DFT results

With GW (G0W0@r2SCAN), we obtain for Mg4Nb2O9 [P63/m] a computed smallest direct gap of 6.278 eV.